Computed values

| crystal | space group | method | DD-r²SCANH Eg(min. direct) − Eg(fundamental) [eV] |
|---|---|---|---|
| CuAsO4 | C2/c | DD-r2SCANH with spin-orbit coupling | 0.00 |
| HgGa4P4Se | R3m | DD-r2SCANH with spin-orbit coupling | 0.00 |
| ilmenite-type MgSnO3 | R-3 | DD-r2SCANH with spin-orbit coupling | 0.20 |
| BiCdO2Cl | P21/m | DD-r2SCANH with spin-orbit coupling | 0.14 |